First-principles data

Ir2GeSi in P21/m, No. 11 / DFT (PBEsol) / ΔEf -0.54 eV/atom
moly disulfide (MoS2), 2D sheet, uniaxially strained by +1% along a shortest lattice vector / DFT (PBE) / mean nearest-neighbor separation 2.410 Å / vertical distance between the top and bottom atoms 3.118 Å / minimum first-shell coordination distance d_min of S 2.410 Å / maximum distance from S to its first-shell neighbors 2.419 Å / in-plane strain perpendicular to the loading direction -0.248 %
WO3 in Pm-3m, +0.75% biaxial strain in the (110) plane / DFT (PBE) (remark: doubtful) / CBM effective mass 0.24 m_0 [lab value: unstrained WO3 (P21/c): electron mass 0.9 m_e (298 K, approximate value)]
TiTaC in P3m1, No. 156 / DFT (PBE) / ΔEf -0.63 eV/atom
MgZnTe2 in P-4m2, +2.4% biaxial strain in the (110) plane, other dimensions held / DFT (PBE) / orientationally averaged effective hole mass (harmonic average) 0.272 m_0 / strain-induced change in total energy 8.833 meV/atom / mean in-plane stress σ∥ (positive = tensile) 1.813 GPa
Mn2PdZn in P4/mmm, No. 123, (001) plane strained biaxially by +0.5% / DFT (PBE) / DOS near EF (about ±0.4 eV) 0.805 states/eV per atom / maximum site-projected spin moment 3.665 Bohr magnetons / strain-induced change in total energy 0.194 meV/atom / mean in-plane stress σ∥ (positive = tensile) 0.178 GPa
Bi3Se4Br in C2/m, No. 12, +1.6% strain applied along the [010] axis / HSE06@PBE / theoretical smallest direct gap 1.457 eV
Li2TaNbO6 in R3, No. 146, (0001) plane strained biaxially by -1.5% / MACE-MPA-0 (machine-learned potential) / strain-induced change in total energy 3.401 meV/atom / mean in-plane stress σ∥ (positive = tensile) -3.416 GPa